Calculated properties

Formula, Symmetry, Method, Result
SrMg6Sn2, "P4/mmm, no. 123", r²SCAN, mean Bader basin volume (Sr) 21.9 Å³; mean Bader basin volume (Mg) 18.1 Å³; mean Bader basin volume (Sn) 50.9 Å³
HfZr2NiPd3As4, "Pm, no. 6", r²SCAN, plasma frequency 0.97 eV; rms Fermi velocity 2.26 ×10⁵ m/s; resistivity times mean free path 127 ×10⁻¹⁶ Ω m²; lowest plasma frequency 0.65 eV; highest plasma frequency 1.21 eV; resistivity times mean free path along best axis 77.5 ×10⁻¹⁶ Ω m²
CsPbBrCl2, "P4/mbm, no. 127", r²SCAN+rVV10, nearest neighbours (Pb–Cl) 2.84 Å; nearest neighbours (Pb–Br) 2.99 Å; nearest neighbours (Cs–Cl) 3.57 Å
Nb4Rh, "R-3m, no. 166", r²SCAN, resistivity times mean free path along worst axis 10.0 ×10⁻¹⁶ Ω m²